When a surface In atom (bonded to 3 O, and to N of the adsorbate; 1.0 Å below the adsorbate-free surface's top heavy atom) beside the adsorbed product of the step Hf(NMe2)3* → Hf(NMe2)2* + NMe2* (earlier: Hf(NMe2)4 dissociates at its bond to NMe2) on bare a-InGaZnO$_{4}$ surface (surface coverage 0.86 nm⁻²) is calculated with HSE06 ΔSCF on r²SCAN+rVV10 geometries (remark: its lab check passed, but had no case like this; one small patch, and a learned potential made the glass; the product may have lower forms), the core-level In 3d5/2 binding-energy shift (relative to the substrate's own line) is -0.10 eV.

We ran r²SCAN ΔSCF on r²SCAN+rVV10 geometries on an In atom (in C2H6In; bonded to 2 C, and to O of the surface) of reacted InMe3 (split into C2H7InO (with OH from the slab, with no bond to the surface) and CH3 (on Si)) on fully OH-functionalized Si(111), one OH per top-layer atom (surface coverage 0.87 nm⁻²) (remark: not checked against measurements; an idealized termination; other products may be lower; less sure, as electrons probably drifted into a level that the hole pulls down) and found that its core-level In 3d5/2 binding-energy shift (relative to In bonded to 3 C in gaseous InMe3) is -0.30 eV and its final-state (screening) part of the In 3d5/2 shift (relative to In bonded to 3 C in gaseous InMe3) is -1.16 eV.

When a surface In atom (bonded to 3 As, and to C of the adsorbate; 0.1 Å below the adsorbate-free surface's top heavy atom) beside the adsorbed product of the step ZnEt2 → ZnEt* + Et* on bare InAs (110) substrate (surface coverage 0.64 nm⁻²) is calculated with HSE06 ΔSCF on r²SCAN+rVV10 geometries (remark: its lab check passed, but had no case like this; the product may have lower forms), the core-level In 3d5/2 binding-energy shift (relative to the substrate's own line) is -0.26 eV.

We ran r²SCAN ΔSCF on r²SCAN+rVV10 geometries on a surface In atom (bonded to 3 P, and to O of the adsorbate; 0.4 Å below the adsorbate-free surface's top heavy atom) beside intact adsorbed hexafluoroacetylacetone (enol) on bare InP (110) substrate (surface coverage 0.68 nm⁻²) (remark: its lab check passed, but had no case like this) and found that its core-level In 3d5/2 binding-energy shift (relative to the substrate's own line) is -0.20 eV, its initial-state part of the In 3d5/2 shift (relative to the substrate's own line) is -0.47 eV and its final-state (screening) part of the In 3d5/2 shift (relative to the substrate's own line) is 0.27 eV.

When a surface In atom (bonded to 5 O; 1.5 Å below the adsorbate-free surface's top heavy atom) beside the adsorbed product of the step O-H* + Si2Cl6 → O-Si(SiCl3)Cl2* + HCl (SiCl3 = trichlorosilyl) on hydroxylated cubic bixbyite In$_{2}$O$_{3}$(111) (3.4 bridging OH/nm²) (surface coverage 0.56 nm⁻²) is calculated with PBEsol ΔSCF on r²SCAN+rVV10 geometries (remark: its lab check passed, but had no case like this; the product may have lower forms), the core-level In 3d5/2 binding-energy shift (relative to the substrate's own line) is 0.47 eV.

When an In atom (bonded to 3 C, and to O of the surface) of intact adsorbed InMe3 on AlN(10$\bar{1}$0) slab with each top Al terminated by a single OH and each top N by a single H (surface coverage 1.08 nm⁻²) is calculated with r²SCAN ΔSCF on r²SCAN+rVV10 geometries (remark: not checked against measurements; the surface is metastable, as it has a lower form), the core-level In 3d5/2 binding-energy shift (relative to In bonded to 3 C in gaseous InMe3) is -1.91 eV, the initial-state part of the In 3d5/2 shift (relative to In bonded to 3 C in gaseous InMe3) is -0.89 eV and the final-state (screening) part of the In 3d5/2 shift (relative to In bonded to 3 C in gaseous InMe3) is -1.02 eV.

We ran PBEsol ΔSCF on r²SCAN+rVV10 geometries on an In atom (in C10H14InO4; bonded to 4 O, and to 2 O of the surface) of the adsorbed product of the step O-H* + In(acac)3 → O-In(acac)2* + Hacac on (0001)-oriented wurtzite-phase ZnO, surface-hydroxylated to 5.6 bridging OH groups/nm² (surface coverage 0.92 nm⁻²) (remark: not checked against measurements; the slab has an unscreened polarization field; the product may have lower forms) and found that its core-level In 3d5/2 binding-energy shift (relative to In bonded to 6 O in gaseous In(acac)3) is -2.06 eV.

We ran HSE06 ΔSCF on r²SCAN+rVV10 geometries on an In atom (in C2H6In; bonded to 2 C, and to 2 O of the surface) of the adsorbed product of the step O-H* + InMe3 → O-InMe2* + CH4 on hydroxyl-terminated monoclinic HfO$_{2}$ ($\bar{1}$11) (terminal OH: 2.3 nm⁻², bridging OH: 2.3 nm⁻², H$_{2}$O: 2.3 nm⁻²) (surface coverage 0.76 nm⁻²) (remark: not checked against measurements; the product may have lower forms) and found that its core-level In 3d5/2 binding-energy shift (relative to In bonded to 3 C in gaseous InMe3) is -1.02 eV.